[LDA] Cs2Ge2Cl3Br3 [Cm]: minimum distance from Cs to its nearest neighbors = 3.609 angstrom, distance from Cs to its farthest first-shell neighbor = 3.850 angstrom
[GGA-PBEsol] CsSrCl3 [Cm], ε_[100] = +1.5%, uniaxial (remark: doubtful): minimum distance from Cs to its nearest neighbors = 3.643 angstrom, distance from Cs to its farthest first-shell neighbor = 4.373 angstrom